First-principles data

crystal  symmetry  system  functional  remark  result
silicon  -  defect pair of an Ag substitutional and interstitial H, net spin 1 μB at charge +1 and 2 μB at charge 0  r2SCAN  the spin is unsure; the carrier changes its orbital on the way; from an extrapolated curve; such barriers missed their lab check, and real ones can be far lower  classical h⁺ capture barrier (CCD curve crossing, q_initial = 0) 0.00 eV
alpha-quartz silica  P3221  defect pair of C on the O site and interstitial F, in its lowest form at each charge  HSE06  the supercell may bias an open shell's anisotropy; not checked against measurements  CTL (0/-1) referenced to the valence band edge, cell volume changed hydrostatically by -1.5% 5.578 eV; CTL (0/-1) referenced to the valence band edge, cell volume changed hydrostatically by +1.5% 5.569 eV; thermodynamic transition level ε(0/-1) relative to the valence band maximum under -2% biaxial strain in the (001) plane 5.606 eV; thermodynamic transition level ε(0/-1) relative to the valence band maximum under +2% biaxial strain in the (001) plane 5.533 eV; (0/-1) charge transition level above the VBM at -1% strain under uniaxial stress along [100], most favorable defect orientation 5.581 eV; (0/-1) charge transition level above the VBM at +1% strain under uniaxial stress along [100], most favorable defect orientation 5.557 eV
ZnInGaO4  R3m  Cd on Ga's site  r2SCAN  -  number of unpaired electrons in the 0 charge state 1; number of unpaired electrons in the -1 charge state 0.0
a 2-atom Pt cluster on Ru(0001), with a full layer of H in fcc hollows  -  lowest form found, including any reaction with the surface  r²SCAN+rVV10  it reacts with the surface, and a lower structure may well be missing  r_min(Pt-Pt) within the cluster 2.68 Å; shortest bond length to surface H 1.56 Å; cluster charge by Bader (QTAIM) partitioning -0.14 e; ms of the cluster (Hirshfeld, net) 0.0 μ_B; adhesion energy from a single-point free-cluster reference at the supported geometry (positive if bound) 7.91 eV
gas-phase dissociative electron attachment e⁻ + AlMe(acac) → Al(acac) + CH3⁻  -  acac: acetylacetonato  B2GP-PLYP-D3(BJ)//ωB97X-D3(BJ)  not checked against measurements  thermochemical onset at 0 K 1.94 eV
amorphous HfO2 film surface with an areal OH density of 6.7/nm²  -  reaction Hf(NMe2)4 → HfC8H24N4(H)* (in which the surface's O-H bond parts, with what it took from the surface in brackets; Hf(NMe2)4 = tetrakis(dimethylamido)hafnium) at a full inhibitor layer of hexafluoroacetylacetone (enol) (bound by Hhfac + OH* → C5HO2F6* + H2O; 2.5 per nm²), 1.19 nm² cell  rev-vdW-DF2//r²SCAN+rVV10  not checked against measurements; one patch of a glass that a learned potential made; other bonds change too  reaction energy with the products still adsorbed, referenced to the separated reactants -0.09 eV
MoCl5 adsorbed on Mo(111)  -  -  detailed balance with unit sticking on r²SCAN+rVV10//rev-vdW-DF2  the same calculation in rev-vdW-DF2 missed its lab check on binding energies; some starts fell apart, so it may be short-lived  log10 of the rate constant for desorption in s⁻¹ at 200 °C -61.0; log10 of the rate constant for desorption in s⁻¹ at 300 °C -47.2; log10 of the rate constant for desorption in s⁻¹ at 400 °C -37.5
electron-impact cracking of SbF2 gas to SbF⁺ + F + 2e⁻  -  -  r²SCAN-D4//ωB97X-D3(BJ)  not checked against measurements  thermochemical onset at 0 K 13.27 eV
SiBrI_ad → SiBr_ad + I_ad on TiSi2(021) (C49 phase, Si termination, axes b > c > a)  -  -  rev-vdW-DF2  this method missed its lab check; the saddle has no imaginary mode on a rigid slab  activation energy from the adsorbed reactant 0.00 eV
trigonal Hg7K2  P-3m1  r2SCAN structure  LAK  -  Sharvin conductance per unit area through the (0001) plane 0.265 ×10¹⁵ S/m²; Sharvin conductance per unit area through the (10-10) plane 0.267 ×10¹⁵ S/m²; Sharvin conductance per unit area through the (11-20) plane 0.273 ×10¹⁵ S/m²; Sharvin conductance per unit area through the (10-11) plane 0.283 ×10¹⁵ S/m²
N2 as a molecular interstitial in an amorphous oxide with cation composition Ga:Zn = 1:2  -  at a site beside a void where it rests at charge 0 as an N2 molecule, with N bonded to no metal, and N bonded to no metal, Fermi level at the conduction band minimum, against N2 gas  DD-PBE0  a learned potential made the glass; not checked against measurements; without dispersion; one site in one model; includes a lasting rearrangement of the glass  E_f (q = 0) 0.42 eV
cubic copper  Fm-3m  freestanding 0.76-nm-thick (110)-oriented thin film, 6 atomic layers, with 5.5 O atoms/nm² adsorbed in an ordered layer on the top face, 300 K, current along [1-10], by projection on atomic spheres  r2SCAN  -  ballistic conductance fraction on the O adatoms 8.0 %; G_layer/G_total (ballistic, layer 1 from the top) 16.1 %; G_layer/G_total (ballistic, layer 2 from the top) 14.4 %; G_layer/G_total (ballistic, layer 3 from the top) 15.0 %; G_layer/G_total (ballistic, layer 4 from the top) 15.5 %; G_layer/G_total (ballistic, layer 5 from the top) 16.0 %
Ge(100)-(2×1), with one H on each dimer atom  -  reaction Ge-H* + SiH2Cl2 → Ge-Cl* + SiH3Cl, 1.28 nm² cell  rev-vdW-DF2//r²SCAN+rVV10  r2SCAN+rVV10 missed its lab check on barriers  activation energy Ea referenced to the adsorbed state 1.16 eV; energy of the transition state with respect to the separated reactants 0.90 eV
O dangling bond (backed by one Si) near the interface of SiO2 on Si0.75Ge0.25(001) strained to Si  -  5.4 Å into the amorphous SiO2 from interface 1, Fermi level at the VBM of Si0.75Ge0.25, against H2 molecules  HSE06  one site in one model; not checked against measurements  formation energy of the defect in charge state -1 relative to the same site passivated by hydrogen 2.76 eV
monoclinic (P21/c) ZrO2  -  clamped to the polar phase's (001) plane at -2% biaxial strain, in its own lowest orientation  r²SCAN+rVV10  -  effective CN of Zr 6.7; mean bond distance of Zr to its bonded neighbours 2.124 Å; effective CN of O 3.4; mean bond distance of O to its bonded neighbours 2.123 Å
orthorhombic Pca2_1 ZrO2:La (6.25% of cation sites) with compensating vacancies on 1.56% and additional uncompensated vacancies on 1.56% of the O sites  -  stress-free, one quasi-random Zr30La2O62 cell, uniform polarization reversal through the tetragonal structure  r2SCAN  the same calculation in r2SCAN+rVV10 missed its lab check; an electronic state is unsure; real films switch at far lower fields  homogeneous-switching coercive field from the path's steepest slope, forward 27.4 MV/cm; intrinsic coercive field from max. dE/dP along the path, backward switching 4.0 MV/cm
gaseous PS  -  name: phosphorus monosulfide  ωB97M-V//ωB97X-D3(BJ)  -  P 3p weight in the hole orbital created by vertical ionization 64 %; S 3p weight in the hole orbital created by vertical ionization 35 %; √⟨r²⟩ of the orbital emptied upon vertical ionization 1.7 Å